Computed values

A surface Mo atom (bonded to H and 10 Mo, and to Si of the adsorbate; level with the adsorbate-free surface's top heavy atom; one of 2 alike) beside reacted SiH2 (split into SiH (on Mo) and H (on Mo)) on bare Mo(110) slab (coverage = 0.89/nm2) was studied in r2SCAN ΔSCF on r2SCAN+rVV10 geometries (remark: its lab check passed, but had no case like this; other products may be lower), where its BE(Mo 3d5/2) relative to the Fermi edge with single-line experimental calibration equals 227.73 eV, its ΔEB(Mo 3d5/2) relative to the substrate line equals -0.17 eV, its Mo 3d5/2 initial-state shift vs. the substrate line equals -0.13 eV and its relaxation contribution to the Mo 3d5/2 chemical shift with respect to the substrate peak equals -0.04 eV. An O vacancy (charge +1; the missing O was bonded to 1 Ga and 2 Zn; nearest metals Ga at 1.7 Å, Zn at 2.0 Å, Zn at 2.3 Å, Ga at 3.2 Å and Ga at 3.5 Å) in amorphous gallium-zinc oxide (1:2 Ga:Zn) was studied in HSE06 on r2SCAN geometries (remark: not checked against measurements; a learned potential made the glass; this form is never the stable one in HSE06), where its square root of the second central moment of the full EPR spectrum due to In, Ga and H hyperfine interactions equals 74.5 mT, its standard deviation of the full EPR spectrum due to In, Ga and H hyperfine splittings excluding the largest-contributing nucleus equals 0.8 mT and its spin-density participation ratio normalised to a cell of about 160 atoms equals 0.039. antipolar orthorhombic Pbca Hf0.5Zr0.5O2 with a tin cation fraction of 18.8% (relaxed lattice parameters and positions (zero stress), one Hf13Zr13Sn6O64 SQS, no configurational averaging) was studied in r2SCAN+rVV10, where its average Bader charge of Sn equals 2.60 e, its average Bader charge of Hf equals 2.73 e, its average Bader charge of Zr equals 2.69 e and its average Bader charge of O equals -1.35 e. Within RPBE//rev-vdW-DF2, the reaction TiCpCl3* → TiCpCl2* + Cl* on Si-terminated C54-TiSi2(111) precovered with 18.4 Si per nm² (surface cell area 1.36 nm²) (remark: the surface itself rearranges; the layer rearranges into a lower form than its reference; an adsorbed state may be short-lived; the layer is metastable; only an estimate, as no saddle converged; a reactant or product has no intact minimum) is found to have an Ea,rev (from separately adsorbed products) of 1.15 eV. V migration by the interstitial mechanism in C (Fd-3m) (path: the lowest for long-range travel, charge 0) was studied in r2SCAN meta-GGA (remark: a rival form or path lies close; this method missed its lab check), where its lowest principal component of the activation elastic dipole tensor, transition state minus the orientation average of the ground state (positive if the crystal expands) equals -42.9 eV, its ΔP2 (ΔP1 ≤ ΔP2 ≤ ΔP3), principal values of the saddle-point elastic dipole minus the orientation-averaged ground-state dipole, positive = expansive equals 23.7 eV and its max. principal value of the migration dipole tensor, transition state minus orientational average of the ground state (> 0 for expansion) equals 23.7 eV. Within r2SCAN+rVV10 + transition-state theory with a kT/h prefactor, V_O defect in the interface region of Si4O5N2 on Si(001) (4.7 Å into the amorphous Si4O5N2 from interface 1, total charge 0, reaction: among the atoms of Si-Si + H2, a step that breaks H-H and forms Si-H and Si-H) (remark: one path at one site in one model; a more direct path may be much lower; may include a change elsewhere in the stack; not checked against measurements) is found to have an order of magnitude, log10(k/s⁻¹), of the forward rate with zero-point vibrational energy correction at 125 °C of -2.2, an order of magnitude, log10(k/s⁻¹), of the forward rate with zero-point vibrational energy correction at 400 °C of 4.2, a log10 of the backward rate constant in s⁻¹, including ZPE correction, at 125 °C of -33.4 and a log10 of the backward rate constant in s⁻¹, including ZPE correction, at 400 °C of -14.2. Within rev-vdW-DF2, a bilayer of α-In2Se3-type Ga2Se3 (fourfold side down) in AbBcA AbBcA stacking (sites lettered from the bottom, anions in capitals) (remark: not checked against measurements; rough, as the gap is nearly or fully closed) is found to have an electrostatic potential of the top vacuum region relative to the bottom one of -1946.2 mV. Within LAK ΔSCF on r2SCAN geometries, an O atom (neighbours Ga at 1.85 Å (which has 4 O), Ga at 1.95 Å (5 O), Zn at 2.10 Å (4 O), In at 2.24 Å (5 O); 2.92 Å from the defect) at an O vacancy (charge +2; the missing O was bonded to 2 In and 1 Ga; nearest metals In at 2.6 Å, In at 2.6 Å, Zn at 2.8 Å, In at 2.9 Å and Ga at 3.1 Å) in amorphous InGaZnO4 (cooled at 270 K/ps) (remark: not checked against measurements; a learned potential made the glass; without the cell's charged background, about 0.2 eV higher per unit of positive charge) is found to have an oxygen 1s core-level binding energy minus its mean value in the film without defects of 1.42 eV.